Calculated properties

When CaPtGe (Imm2) (at 1.5 GPa) is calculated with r²SCAN, the longest Pt bond length in the first coordination shell is 2.552 Å and the volumetric change is -1.550 %.